Simulation summary

According to r²SCAN + Boltzmann transport with a constant mean free path, tetragonal Ni2SrAs2 [I4/mmm] (r2SCAN lattice parameters and atomic positions) (remark: not checked against measurements) has a Δρ⊥/ρ0 (orbital, averaged over three axes, Bλ = 100 T·nm) of 1.1 %, a Δρ⊥/ρ0 (orbital, averaged over three axes, Bλ = 1000 T·nm) of 34 %, a three-axis-averaged longitudinal orbital magnetoresistance at Bλ = 100 T·nm of 0.38 % and a three-axis-averaged longitudinal orbital magnetoresistance at Bλ = 1000 T·nm of 10 %. At the PBEsol + Boltzmann transport with a constant mean free path level, monoclinic InPd2Ca2 [C2/c] (r2SCAN-relaxed structure, b < c < a) (remark: not checked against measurements) shows a Δρ⊥/ρ0 (orbital, averaged over three axes, Bλ = 100 T·nm) of 3.3 %, a Δρ⊥/ρ0 (orbital, averaged over three axes, Bλ = 1000 T·nm) of 58 %, a three-axis-averaged longitudinal orbital magnetoresistance at Bλ = 100 T·nm of 1.8 % and a three-axis-averaged longitudinal orbital magnetoresistance at Bλ = 1000 T·nm of 31 %.